| Compound | Symmetry | System | Theory | Result | measured |
|---|---|---|---|---|---|
| Cs$_2$InAlH$_6$ | C2/m, No. 12 | - | r2SCAN meta-GGA | D$_{calc}$ 3.07 g cm⁻³; signed distance to the hull of all other phases (positive above) 15 meV per atom; cohesive energy per atom 2.41 eV per atom | - |
| YNi$_2$Zn$_7$ | Cmmm, No. 65 | NSP calculation | r2SCAN meta-GGA | D$_{calc}$ 7.59 g cm⁻³; cohesive energy per atom 2.61 eV per atom; D(E$_F$) 0.47 per eV per atom | - |
| RbKNaTe$_3$ | Amm2, No. 38 | - | r2SCAN+rVV10 | D$_{calc}$ 3.66 g cm⁻³; signed distance to the hull of all other phases (positive above) 68 meV per atom; cohesive energy per atom 2.65 eV per atom | - |
| BaYCu2Ge2 | P-3m1 | - | r2SCAN meta-GGA | D$_{calc}$ 6.23 g cm⁻³; signed distance to the hull of all other phases (positive above) 15 meV per atom; cohesive energy per atom 4.22 eV per atom; D(E$_F$) 0.44 per eV per atom | - |
| MnZrF$_6$ (manganese hexafluorozirconate) | P4$_2$/m, No. 84 | - | r2SCAN+U | D$_{calc}$ 4.57 g cm⁻³; signed distance to the hull of all other phases (positive above) 9 meV per atom | MnZrF6 (cubic, ordered ReO3 type, Fm-3m): density = 3.177 g/cm³ (X-ray density) |
| Sc$_2$SeS$_2$ | Immm, No. 71 | - | r2SCAN meta-GGA | D$_{calc}$ 3.39 g cm⁻³; signed distance to the hull of all other phases (positive above) 13 meV per atom; cohesive energy per atom 5.41 eV per atom | - |
| CsK$_2$CuO$_2$ | I4/mmm, No. 139 | - | r2SCAN meta-GGA | D$_{calc}$ 3.79 g cm⁻³; signed distance to the hull of all other phases (positive above) -1 meV per atom; cohesive energy per atom 3.17 eV per atom | - |
| CsOsTeO$_6$ | Imma, No. 74 | - | r2SCAN+rVV10 | D$_{calc}$ 6.90 g cm⁻³; cohesive energy per atom 4.62 eV per atom | - |
| Co$_2$O(PO$_4$) | Imma, No. 74 | - | r2SCAN+U | D$_{calc}$ 4.42 g cm⁻³ | - |
| BiInO3 | R-3 | - | r2SCAN+rVV10 | D$_{calc}$ 7.93 g cm⁻³; signed distance to the hull of all other phases (positive above) 79 meV per atom; cohesive energy per atom 4.30 eV per atom | - |
| LiCo$_6$Ge$_6$ | P6/mmm, No. 191 | - | GGA-PBE | D$_{calc}$ 7.82 g cm⁻³; signed distance to the hull of all other phases (positive above) -31 meV per atom; cohesive energy per atom 4.42 eV per atom; D(E$_F$) 0.60 per eV per atom | density = 7.67 g/cm³ |
| Nb$_4$MoC$_5$ | I4/m, No. 87 | - | GGA-PBE | D$_{calc}$ 7.89 g cm⁻³; signed distance to the hull of all other phases (positive above) 80 meV per atom; cohesive energy per atom 7.76 eV per atom; D(E$_F$) 0.41 per eV per atom | - |
| RbVCl$_3$ | P6$_3$/mmc, No. 194 | - | r2SCAN meta-GGA | D$_{calc}$ 3.12 g cm⁻³; signed distance to the hull of all other phases (positive above) -45 meV per atom; cohesive energy per atom 3.85 eV per atom | - |
| Na5MgSiAs | P-3m1 | - | GGA-PBE | D$_{calc}$ 2.05 g cm⁻³; cohesive energy per atom 2.02 eV per atom; D(E$_F$) 0.00 per eV per atom | - |
| BiFeO$_3$ (bismuth iron oxide) | P31c, No. 159 | - | r2SCAN+U | D$_{calc}$ 7.82 g cm⁻³; signed distance to the hull of all other phases (positive above) 57 meV per atom | BiFeO3 (phase not stated): density = 8.38 g/cm³ (ceramic, X-ray density, nominal composition, minor impurity phases present, X-ray diffraction) |
| La$_4$CuCd$_3$ | P4/mmm, No. 123 | - | r2SCAN meta-GGA | D$_{calc}$ 6.93 g cm⁻³; signed distance to the hull of all other phases (positive above) 19 meV per atom; cohesive energy per atom 3.16 eV per atom; D(E$_F$) 0.91 per eV per atom | - |